DFT results

With rev-vdW-DF2, we obtain for the dissociation of adsorbed CH3OH into CH3O* and H* on Rh(211) bearing 1.7 hexafluoroacetylacetonate per nm² (1.78 nm² cell, hfac: hexafluoroacetylacetonate) (remark: this method missed its lab check on clean surfaces' barriers; the layer has a lower arrangement that the search missed; the search may have missed a lower arrangement of the layer; any barrier to entering the layer is left out) an Ea,app (from the gas-phase reactant) of -0.19 eV.
With optB88-vdW//rev-vdW-DF2, we obtain for the loss of one Br atom from adsorbed MoO2Br2 to the Mo(321) surface, leaving MoO2Br* and Br*, at a hydrogen precoverage of 10.8 atoms per nm² (in-plane cell area 1.11 nm²) (remark: the same calculation in rev-vdW-DF2 missed its lab check on clean surfaces' barriers; the layer rearranges into a higher form than its reference, and a lower one may exist) an Ea,app (from the gas-phase reactant) of -4.66 eV.
Calculations on NH3* → NH2* + H* on Ir(211) at a MeCp precoverage of 1.6 nm⁻² (in-plane cell area 1.82 nm²) with optB88-vdW//rev-vdW-DF2 (remark: the same calculation in rev-vdW-DF2 missed its lab check on clean surfaces' barriers; any barrier to entering the layer is left out) yield an Ea,app (from the gas-phase reactant) of -0.20 eV.
With r2SCAN+rVV10//rev-vdW-DF2, we obtain for the loss of one H atom from adsorbed CH3OH to the Ru(0001) surface, leaving CH3O* and H*, at a chlorine precoverage of 5.9 atoms per nm² (in-plane cell area 1.02 nm²) (remark: the same calculation in rev-vdW-DF2 missed its lab check on clean surfaces' barriers; any barrier to entering the layer is left out) an Ea,app (from the gas-phase reactant) of 0.02 eV.